First-principles data

| formula | method | remark | standard deviation over sites of the (+1/-1) transition level (only hydride configurations counted for charge -1) [eV] |
|---|---|---|---|
| interstitial H in amorphous In-Sn oxide (In:Sn = 1:1) | r²SCAN | a learned potential made the glass; not checked against measurements; the RPA puts such levels lower in energy | 0.21 |